Calculated properties

## Hg3La2Sr [No. 123]
PET-OMAD-S (machine-learned potential) results
ΔEf: -0.64 eV atom⁻¹

## Al5W [No. 155]
OFR2 results
electronic density of states near the Fermi level (within about 0.2 eV): 0.261 states/eV per atom

## W3Ta [No. 71], +2% biaxial strain in the (001) plane
r2SCAN meta-GGA results
unit-cell edge length a: 3.258 Å
unit-cell parameter b: 4.607 Å
c: 8.891 Å
D_calc: 18.23 g/cm^3
mean distance to the closest neighbouring atom: 2.743 Å
shortest Ta nearest-neighbour distance: 2.782 Å

## KNa2Cu3P2 [R-3m]
PET-OMAD-S (machine-learned potential) results
G_Hill: 23.87 GPa
Hill Young's modulus EH: 58.81 GPa
c11: 67.81 GPa
c12: 18.27 GPa
c13: 23.74 GPa
c33: 62.17 GPa

## LaSb2O4Cl [No. 123]
GGA-PBEsol results
Debye temperature from elastic constants: 306.9 K

## Pb2Si3Ge5 [No. 160], on the lattice of Sn2Si3Ge5
r2SCAN meta-GGA results
electronic density of states near the Fermi level (within about 0.2 eV): 0.095 states/eV per atom

## Cu2HfTiGe4 [No. 99]
GGA-PBEsol results
electronic density of states near the Fermi level (within about 0.2 eV): 0.451 states/eV per atom
G_Hill: 80.45 GPa
Hill Young's modulus EH: 200.7 GPa
c11: 221.5 GPa
c12: 94.75 GPa
c13: 90.49 GPa

## HfIn2MgO6 [No. 146]
GGA-PBEsol results
c33: 220.6 GPa
c44: 65.90 GPa
Hill-averaged Poisson ratio: 0.311
longitudinal sound velocity vl (polycrystalline): 5.875 km/s
S-wave velocity of the polycrystalline material: 3.074 km/s
Debye temperature from elastic constants: 446.4 K

## BeNaAs [No. 194]
r2SCAN meta-GGA results
mean κ_lat (T = 300 K): 12.58 W/m-K
κL (⊥ c, 300 K): 17.29 W/m-K
κph ∥ c at 300 K: 3.160 W/m-K
mean κ_lat of the monoisotopic crystal at T = 300 K: 12.58 W/m-K

## Sn3S5Se [P31m], -0.75% biaxial strain in the (0001) plane
r2SCAN+D3(BJ) results
volume per atom: 23.4 A^3/atom

## La4Se3SCl4 [Pm], +1.2% biaxial strain in the (001) plane
r2SCAN meta-GGA results
volume per atom: 25.5 A^3/atom

## PtCuPTe2 [Cmc21]
HSE06 hybrid DFT results
electronic density of states near the Fermi level (within about 0.2 eV): 0.109 states/eV per atom